Simulation summary

a Ge dangling bond (backed by two Si and one Ge) with B in place of the Ge near the interface of SiO2 on relaxed Si0.5Ge0.5(001), 0.9 Å into the Si0.5Ge0.5 from interface 1 | HSE06 (remark: one site in one model; shallow levels aren't counted) | equilibrium trap charge state with the Fermi level at Ev of Si0.5Ge0.5 0.00 e | stable charge state for the Fermi level at the Si0.5Ge0.5 conduction band minimum -1 e